When substitutional N on the Si sublattice at an anti-phase boundary on (110) in silicon carbide (space group F-43m, cubic) (after sliding sideways from the ideal structure, charge +1) is calculated with r2SCAN, the distance from N to its nearest atom (on the site nearest the fault plane) is 1.641 Å and the distance from N to its nearest atom (far from the fault) is 1.69 Å.

We ran r2SCAN on N on Si's site at the Frank partial of interstitial type in Si (space group Fd-3m) (Burgers vector 1/3⟨111⟩, line along ⟨110⟩, fault plane (111), core structure: 5/7 ring, with every atom fourfold, one defect per 15.4 Å of line) and found that its distance from N to its nearest atom (at the core, charge 0) is 1.77 Å, its Löwdin charge of N (at the core, charge 0) is -0.91 e, its Hirshfeld moment of N (at the core, charge 0) is 0.01 μB, its distance of its best site from the core's centre (charge 0) is 1.7 Å and its excess Voronoi volume of its best site in the clean core (charge 0) is -3.9 %.